Computed values

PBEsol ΔSCF on r2SCAN geometries predicts that Cl on C's site next to P on C's site in 4H-SiC (P63mc) (4H polytype, charge 0, on the C site with 4 Si at 1.88 to 1.90 Å and the C site with 4 Si at 1.89 Å, atom: Cl with 4 Si at 2.18 to 2.70 Å, part of the defect) (remark: such values missed their lab check, which had only other elements) has a Cl 2p core-level shift with respect to Cl_C in the +3 charge state of -2.07 eV.
PBEsol ΔSCF on r2SCAN geometries gives the Cl_O–Mg_Ga complex in beta-gallium oxide (charge 0, on the Ga site with 6 O at 1.94 to 2.07 Å and the O site with 3 Ga at 1.84 to 1.94 Å, atom: Cl with 2 Ga at 2.24 to 2.38 Å, 1 Mg at 2.40 Å and 3 O at 2.84 to 2.87 Å, part of the defect) (remark: such values missed their lab check, which had only other elements) a Cl 2p core-level shift with respect to Cl_O in the +1 charge state of -0.43 eV.
HSE06 ΔSCF on r2SCAN geometries predicts that the Cl_O–Ga_Zr complex in monoclinic zirconia (charge -2, on the O site with 3 Zr at 2.05 to 2.16 Å, atom: Cl with 1 Ga at 2.54 Å, 4 Zr at 2.56 to 3.11 Å and 9 O at 2.75 to 3.10 Å, part of the defect) (remark: such values missed their lab check, which had only other elements) has a Cl 2p core-level shift with respect to Cl_O in the +1 charge state of -1.35 eV.